Calculated properties

Calculations on Mn2Au8Ga (C2/m) with DFT (r2SCAN) yield an enthalpy of formation of -0.17 eV per atom.

Calculations on La₂Zn₂In (P4/mbm) with DFT (r2SCAN) yield a DOS at EF of 0.85 per eV per atom.

With DFT (r2SCAN), we obtain for Y₂TaNbSi₂ (P4̄m2) an electronic density of states N(EF) with SO coupling of 0.33 per eV per atom and a cohesive energy with SOC of 5.92 eV per atom.

Calculations on ZnP₂N₄ (R3̄) with DFT (r2SCAN) yield a theoretical minimum direct band gap of 5.05 eV.

With r2SCAN with spin–orbit coupling, we obtain for Ca2AsPO7 (Cm) a band gap Eg including spin-orbit coupling (r2SCAN) of 4.99 eV.

With DFT (r2SCAN), we obtain for Hf₂FeRh (P4/mmm) a total magnetic moment per atom of 0.00 μB/atom.

With r2SCAN+rVV10, we obtain for C₁₆H₆N₄O₄ (P2₁) an enthalpy of formation of 0.06 eV per atom.

Calculations on MgInGa₂ (Cmcm) with DFT (r2SCAN) yield a gallium 4p occupation number per atom of 2.4 and an occupied Ga 4p band centre relative to EF of -3.23 eV.